gas-phase reaction Co(iPr-amd)2 + H2O → Co(OH)(iPr-amd) + HiPr-amd, iPr-amd: N,N'-diisopropylacetamidinato / PBE0-D3(BJ) (remark: not checked against measurements) / enthalpy change of the reaction at 298 K 69.0 kJ mol⁻¹ / reaction entropy ΔSr (298 K, 1 bar) 59 J/(mol K)
hydroxylated wurtzite ZnO(0001) bearing 5.6 μ-OH per nm², after Br replaced 1.8 OH per nm², removal of one surface atom as ZnBr2(g), 1.08 nm² surface cell / HSE06//r2SCAN+rVV10 (remark: not checked against measurements; a rebuilt layer, which a real surface needn't reach; an upper bound; the polar slab has an unscreened field) / ΔE_rem (minimum over sites found, any ligands supplied by the surface) 4.12 eV